DFT results

## alpha-alumina (R-3c), (Va<sub>O</sub>–Va<sub>O</sub>) defect complex, total magnetization (μB): 1 for q = -1, 0 for q = -2
r²SCAN results
remark: such values missed their lab check
0 K emission peak width (FWHM) for capture of a VBM hole by the -2 charge state: 0.62 eV